## Cs2WOCl5 in I4mm
hybrid DFT (HSE06) results
computed band gap Eg: 0.00 eV

## BaSrZnAl intermetallic in R3m
PBEsol+SOC results
computed band gap Eg: 0.00 eV

## titanium nitride Ti3N2 in R-3c
DFT (LDA) results
computed band gap Eg: 0.00 eV

## Al4SiGe3P4 in Cm, +1% biaxial strain in the (001) plane
hybrid DFT (HSE06) results
computed band gap Eg: 1.18 eV